| Compound | Symmetry | Case | Theory | Remark | Substitution energy [eV] |
|---|---|---|---|---|---|
| trigonal Sr3Fe2CoO9 | P-3m1 | La incorporated on the Sr sublattice (site 1 of 2), 1 in every 9 substituted | HSE06 | doubtful: the cells may be in different spin or electronic states, so their differences needn't come from the stated change | -3.60 |
| orthorhombic Sr2Zn4In3Ge | C222 | Ga incorporated on the Zn sublattice (site 2 of 3), 1 in every 12 substituted | PET-OMat-S (machine-learned potential) | - | -0.20 |
| Cd6ZnSTe6 | P1 | Cu substituting for Cd (site 3 of 6), 1 in 12 | vdW-DF2 | doubtful: it includes the strain energy of another functional's geometry | 1.05 |
| Co7NiSiGe3 | Pm | Al substituting for Ge (site 3 of 3), 1 in 6 | PBEsol | - | -0.22 |
| orthorhombic Hf2PdZnGe2 | Pmc21 | Au incorporated on the Zn sublattice, 1 in every 4 substituted | PBEsol | - | -0.34 |
| tetragonal Zn2SnSe4 | I-4 | Pb incorporated on the Sn sublattice, 1 in every 5 substituted | r2SCAN | - | 0.78 |
| orthorhombic ZrPt7Ge2 | Fmmm | Cu incorporated on the Pt sublattice (10-fold site), 1 in every 21 substituted | vdW-DF2 | doubtful: it includes the strain energy of another functional's geometry | 0.54 |
| hexagonal CaYNi2As2 | P63/mmc | Cu incorporated on the Ni sublattice, 1 in every 12 substituted | HSE06 | - | 0.12 |
| tetragonal Sr2MgAu4Ge3 | P-4m2 | Ni incorporated on the Au sublattice (site 1 of 3), 1 in every 16 substituted | PBEsol | - | 0.19 |
| Cu2GeS3 | Imm2 | Bi substituting for Ge, 1 in 5 | PET-OMat-S (machine-learned potential) | - | 0.56 |
| cubic CrIrGa2 | Fm-3m | Co incorporated on the Ir sublattice, 1 in every 8 substituted | r2SCAN | - | 0.98 |
| tetragonal Y2ScAs2 | P4/mbm | Sb incorporated on the As sublattice, 1 in every 12 substituted | OFR2 | doubtful: it includes the strain energy of another functional's geometry | 0.93 |